Calculated properties

We ran r²SCAN+rVV10 on NaAg₃Ti₂Se₆ (Cm) and found that its B0 is 62 GPa.
When Mn₂Ge₃O₈ (C2/m) is calculated with r²SCAN+U, the B0 is 165 GPa.